tetragonal AgAlSiSe4 (#82) / r2SCAN+rVV10 / modulus of rigidity (G): 20 GPa / Young's modulus (Y): 52 GPa
Ba(BrO3)2 (C2/c) / HSE06 / calculated smallest direct band-gap energy E_g,dir: 6.20 eV / density ρ: 3.85 g/cm³ / E_compound − E_competing phases: 186 meV/atom
NbS (P-6m2) / r2SCAN+rVV10 / density ρ: 6.69 g/cm³ / E_compound − E_competing phases: 52 meV/atom / cohesion energy: 6.04 eV/atom / N(E_F): 0.62 per eV per atom
tetragonal Sr3MgTe4 (#123) / r2SCAN+rVV10 / volume: 34.6 A^3/atom
orthorhombic Mg2SnGeN4 (#31), Mg self-interstitial (Mg(i)) / a hydrogen-like model (on r2SCAN's band mass) (remark: a hydrogen-like estimate) / defect donor level below the conduction band edge: 0.03 eV / deepest defect energy level (above the VBM or below the CBM, whichever is closer): 0.14 eV
monoclinic CsKSnS3 (110) surface (#12) / r²SCAN / surface energy: 0.16 J/m2
triclinic Fe15Pt40In (010) surface (#1) / r²SCAN / surface energy: 2.02 J/m2
rhombohedral Mg2Rh3Si (#166) / r²SCAN / net magnetic moment μ: 0.00 μB per atom
Ho2RuIr3 (P63/mmc), (10-10) surface / r²SCAN / work function Φ: 3.35 eV
tetragonal MgCdSe2 (#115), neutral Cd vacancy (VCd), Cd-rich regime / r²SCAN / formation energy: 4.17 eV
Cs2Pd2Sb (R-3m) / r2SCAN+rVV10 (remark: the magnetic order is undecided) / net magnetic moment μ: 0.08 μB per atom
Y4SeS2 (R-3m), (10-17) surface / r²SCAN / surface energy: 0.72 J/m2
rhombohedral Rh2PtSn4 (#166) / r²SCAN / volume: 20.4 A^3/atom
BaLa2ZnS5 (I4/mcm), (102) surface / r2SCAN+rVV10 / VBM depth below vacuum: 5.13 eV
hexagonal Ni2MnTe3 (#194) / r2SCAN+rVV10 / density ρ: 7.59 g/cm³ / E_compound − E_competing phases: 66 meV/atom / cohesion energy: 3.73 eV/atom / N(E_F): 0.43 per eV per atom
tetragonal Li3CuO3 (#136) / r2SCAN+U / volume: 9.6 A^3/atom
orthorhombic Ca4Fe2O7 (#64) / r²SCAN / net magnetic moment μ: 0.00 μB per atom
orthorhombic Rb3TaO4 (#62) / r²SCAN / calculated E_gap: 4.27 eV
TaVO4 (I41md), start: HSE06 / DFT (HSE06) / E_g (HSE06 starting point for G₀W₀): 2.76 eV
KGdW2O8 (C2/c) / r2SCAN+U / bulk modulus B_0: 101 GPa
LiNb5O8 (P21/c) / r²SCAN / calculated E_gap: 0.08 eV
orthorhombic MgIn2O4 (#74) / r²SCAN / volume: 12.5 A^3/atom
hexagonal KCa(CO3)F (#187) / r²SCAN / ΔH_f: -2.62 eV/atom
W5Mo7 (P2/m) / r2SCAN, for its lowest face / E_surf: 3.23 J/m2 / electron work function: 4.69 eV